compound; space group; system; functional; result
AgInSn; R3m; (11-20) surface, 5.0 Å film; DFT-PBEsol; surface energy 0.5 J m-2
NaCaInF₆; P3; -; SCAN0; calculated bandgap energy 7.9 eV
Ta₂SnO₆; C2/c; -; TASK; "calculated maximum bandgap in the neighbourhood of the Fermi energy 3.016 eV; calculated gap between the highest occupied and lowest unoccupied levels 3.016 eV"
FrK₂Ag₃Bi₂; R3̄m; -; DFT-PBEsol; "elastic stiffness constant C44 14.98 GPa; frequency of the highest optical mode at Γ in the computed cell 177.8 1/cm; VRH Poisson's ratio 0.259; isotropic aggregate V_P 2.300 km/s; polycrystalline shear wave velocity 1.312 km/s; Debye temperature (elastic) 135.4 K"
Y₂AlCo₂Ir; C2/m; -; MACE-MPA-0 (machine-learned potential); "polycrystalline shear wave velocity 2.241 km/s; Debye temperature (elastic) 292.2 K"
RuCoAl₂; Cmmm; -; SG4; calculated bandgap energy 0.0 eV
Ca₂AsI; R3̄m; (112̄0)-oriented surface, 10.8 Å film; DFT (r2SCAN); EA 2.3 eV
Hf₄SnGe; P4/mcc; -; HSEsol; electronic density of states near the Fermi level (within about 0.4 eV) 0.330 states/eV per atom